1. Ag2Ti2VO6(PO4) in C2: HSE computed band gap 2.9 eV
2. hafnium ruthenium phosphide HfRuP in Pnma: r²SCAN density 11.54 g/cm³, energy above competing phases -116 meV/atom, cohesive energy 6.54 eV/atom, states at Fermi level 0.59 per eV per atom
3. B4 MgS: HSE computed band gap 4.6 eV
4. GdZr2Ni2RuSb3 in P3m1, temperature: 300: Boltzmann equation in r²SCAN mean width of the phonons, as a share of their frequency, at 300 K by the Boltzmann equation in r2SCAN 0.64 %, share of the lattice thermal conductivity that is tunnelling between modes at 300 K by the Boltzmann equation in r2SCAN 2.01 %
5. Ba2SrC4N2 in P21/c, temperature: 300: Boltzmann equation in PET-MAD, on a structure that the potential relaxed and DFT didn't mean lattice thermal conductivity at 300 K by the Boltzmann equation in a learned potential 1.62 W/(m K), lattice thermal conductivity in its best direction at 300 K by the Boltzmann equation in a learned potential 1.81 W/(m K), lattice thermal conductivity in its worst direction at 300 K by the Boltzmann equation in a learned potential 1.43 W/(m K), ratio of the best direction's lattice thermal conductivity to the worst's at 300 K by the Boltzmann equation in a learned potential 1.26, mean lattice thermal conductivity with one isotope of each element at 300 K by the Boltzmann equation in a learned potential 1.62 W/(m K), mean width of the phonons, as a share of their frequency, at 300 K by the Boltzmann equation in a learned potential 4.58 %
6. mercury vanadium oxide Hg2VO3 in P-1: r²SCAN shear modulus 15 GPa, Young's modulus 39 GPa
7. ZnBe3Te4 in P-43m, temperature: 300: HSE lattice thermal conductivity along c at 300 K by the Boltzmann equation in HSE06 25.66 W/(m K)
8. Pd2PtCd2In in Pmc21: r²SCAN bulk modulus 137 GPa
9. Ta2Mn3Ge in P63/mmc: r²SCAN, with independent particles film's extinction coefficient k at 193 nm 2.34, film's refractive index n at 193 nm 1.60, thickness for an optical density of 3 at 193 nm 46 nm
10. Cs4KNiO4 in P21/c: r²SCAN+U (remark: the magnetic order is undecided) net magnetic moment 0.3 μB per atom
11. BaB2C8 in Cm: HSE formation energy -0.2 eV per atom
12. hafnium telluride HfTe in P-6m2: GGA-PBEsol shear modulus 64 GPa, Young's modulus 161 GPa
13. Rh3Sn2Bi intermetallic in P6/mmm: r²SCAN volume 20 Å³ per atom
14. Mg2AsI3Br4 in P-3, (01-13) surface: r²SCAN surface energy 0.1 J/m²
15. hafnium niobium oxide HfNb3O6 in R-3: r²SCAN volume 14 Å³ per atom
16. Cs2CdGeSe4 in I-42m: r²SCAN+rVV10 bulk modulus 24 GPa